We ran HSE06 ΔSCF on r²SCAN geometries on an O interstitial complexed with a Hf atom occupying an Y lattice site (O_i–Hf_Y) in cubic Y2O3 (space group Ia-3, No. 206) (charge +1, on the Y site with 6 O at 2.25 to 2.33 Å, atom: Y with 7 O at 2.24 to 2.51 Å, 2.5 Å from the defect) (remark: such values missed their lab check, which had only other elements) and found that its ΔEB(Y 3d) relative to the same site in the perfect lattice is 0.63 eV and its Y 3d XPS chemical shift vs. the mean of all yttrium sites in the defect-free crystal is 0.60 eV.